Computed values

Formula & Space group & Theory & Result \\
\hline
CaMg₄Rh & Pmma, orthorhombic & DFT (r2SCAN) & small-sphere absorption in water over the 400–700 nm range 26 μm²/μm³; small-sphere absorption in water over the 700–1350 nm range 4.1 μm²/μm³ \\
cubic Cu₃B₇O₁₃Br boracite & - & r2SCAN+U & highest spin moment in any atom-centred sphere 0.77 Bohr magnetons; mean spin-splitting energy over the uppermost 1 eV of the occupied bands 0.001 eV; splitting between spin-up and spin-down bands averaged over the bottom 1 eV of empty states 0.00 eV; energy by which the best altermagnetic configuration is favored over the best non-altermagnetic one 1.8 meV per magnetic atom \\
La3Pd2Cu3 & Cmcm & DFT (r2SCAN) & small-sphere absorption in water over the 400–700 nm range 21 μm²/μm³; small-sphere absorption in water over the 700–1350 nm range 5.6 μm²/μm³ \\
PaHI₆ & C2/m, monoclinic & r2SCAN+rVV10 & number of 6d electrons per protactinium atom in filled states 2.8; number of 5f electrons per protactinium atom in filled states 1.7; centre of gravity of the occupied Pa 5f states with respect to the top of the valence band -1.14 eV; number of 1s electrons per hydrogen atom in filled states 0.7; centre of gravity of the occupied H 1s states with respect to the top of the valence band -5.35 eV; number of 5p electrons per iodine atom in filled states 5.1 \\
Ba₂Nb₅O₉ & P4/mmm, tetragonal & DFT (r2SCAN) & ε″ (interband, 3 eV) 7.0; ε″ (interband, 5 eV) 5.3 \\
C₁₁H₁₀N₂O₅ & P1̄, triclinic & r2SCAN+rVV10 & number of 2p electrons per carbon atom in filled states 2.6; centre of gravity of the occupied C 2p states with respect to the top of the valence band -4.61 eV; number of 1s electrons per hydrogen atom in filled states 0.7; centre of gravity of the occupied H 1s states with respect to the top of the valence band -5.38 eV; number of 2p electrons per oxygen atom in filled states 4.5; centre of gravity of the occupied O 2p states with respect to the top of the valence band -3.20 eV \\
Zr₂Cu & C2/m, monoclinic & DFT (r2SCAN) & small-sphere absorption in water over the 400–700 nm range 15 μm²/μm³; small-sphere absorption in water over the 700–1350 nm range 3.9 μm²/μm³ \\
LiCl₂ & P1̄, triclinic & r2SCAN+rVV10 & E_hull 37 meV per atom; E_coh per atom 2.86 eV atom⁻¹; density ρ 2.08 g/cm³ \\
Ru₃PtAl₄ & R3̄m, rhombohedral & DFT (r2SCAN) & ħω_p 5.85 eV; square root of the mean-square Fermi velocity 8.21 ×10⁵ m/s; interconnect figure of merit ρλ 12.2 ×10⁻¹⁶ Ω m²; smallest intraband plasma frequency 5.29 eV; highest plasma frequency ωp in any direction 6.11 eV; ρ × λ (best axis) 11.4 ×10⁻¹⁶ Ω m² \\
K₂BiIO₆ & Fm3̄m, cubic & hybrid DFT (HSE06) & calculated smallest direct gap 3.19 eV; calculated energy gap including spin-orbit interaction 1.95 eV; calculated direct band gap with SOC 3.03 eV \\
Hf₂Te₃ & R3̄, rhombohedral & r2SCAN+rVV10 & bare conduction-electron plasma energy Ep 2.72 eV; lowest unscreened intraband plasma energy over electric-field directions 0.77 eV; energy of the lowest-lying plasmon 18.04 eV; absorptance averaged over the solar spectrum in the opaque limit 59 %; visible transmittance T_vis at a film thickness of 10 nm 42 %; width of the photon-energy range with hyperbolic dispersion 0.14 eV \\
CaAu₃Ge₂ & C2/m, monoclinic & DFT (r2SCAN) & volume 20 Å3/atom \\
Ta₄Ru₅Al & P4/mmm, tetragonal & DFT (r2SCAN) & mean atoms-in-molecules (AIM) charge on Ta 1.24 e; mean atoms-in-molecules (AIM) charge on Ru -1.37 e; mean atoms-in-molecules (AIM) charge on Al 1.90 e \\
Ca2AcBiO6 & R3 & DFT (r2SCAN) & number of 6s electrons per bismuth atom in filled states 1.0; centre of gravity of the occupied Bi 6s states with respect to the top of the valence band -7.97 eV; number of 6p electrons per bismuth atom in filled states 1.2; centre of gravity of the occupied Bi 6p states with respect to the top of the valence band -3.33 eV; number of 6d electrons per actinium atom in filled states 1.2; centre of gravity of the occupied Ac 6d states with respect to the top of the valence band -1.91 eV \\
Sc₈CoNi₂ & C2/m, monoclinic & DFT (r2SCAN) & Sc 3d projected DOS at the Fermi level (states/eV per Sc atom) 0.74; Co 3d projected DOS at the Fermi level (states/eV per Co atom) 0.21; Ni 3d projected DOS at the Fermi level (states/eV per Ni atom) 0.31 \\
Y₃NbPd₁₂ & P4/mmm, tetragonal & DFT (r2SCAN) & DOS at the Fermi level 0.18 per eV per atom \\
Cu₅Au₂Ge & I4/mmm, tetragonal & DFT (r2SCAN) & width of the photon-energy range with hyperbolic dispersion 0.00 eV; mean imaginary part of the interband dielectric function from 800 to 2500 nm 30 \\
C12H12MnN10O2 & P21/c & r2SCAN+rVV10 & electron band mass 3.00 mₑ \\
Zr₆C₂ON₃ & C2/m, monoclinic & DFT (r2SCAN) & L* value 88; a* -7; b* value 36; C*ab 37 \\
ZrAu₂Zn & Pmmn, orthorhombic & DFT (r2SCAN) & bare conduction-electron plasma energy Ep 5.12 eV; lowest unscreened intraband plasma energy over electric-field directions 4.88 eV; energy of the lowest-lying plasmon 12.63 eV; −ε′/ε″ (633 nm) 0.17; absorptance averaged over the solar spectrum in the opaque limit 43 %; visible transmittance T_vis at a film thickness of 10 nm 31 % \\
Ce₂Tc₃Cu & C2/m, monoclinic & DFT (r2SCAN) & ε″ (interband, 0.5 eV) 99; ε″ (interband, 0.75 eV) 77; ε″ (interband, 1 eV) 68; ε″ (interband, 1.25 eV) 60; ε″ (interband, 1.5 eV) 51; ε″ (interband, 2 eV) 35 \\
KAg₂NpBr₈ & P1̄, triclinic & r2SCAN+U & number of 3p electrons per potassium atom in filled states 6.0; centre of gravity of the occupied K 3p states with respect to the Fermi energy -13.07 eV; number of 4d electrons per silver atom in filled states 9.8; centre of gravity of the occupied Ag 4d states with respect to the Fermi energy -2.87 eV; number of 6d electrons per neptunium atom in filled states 2.2; number of 5f electrons per neptunium atom in filled states 3.8 \\
Y₂Ni₃RuGa₄ & P4̄m2, tetragonal & DFT (r2SCAN) & R(450 nm) 49 %; R(550 nm) 58 %; R(633 nm) 61 %; R(650 nm) 62 % \\
Zr₂V₃Fe & R3̄m, rhombohedral & DFT (r2SCAN) & DOS at the Fermi level 0.80 per eV per atom \\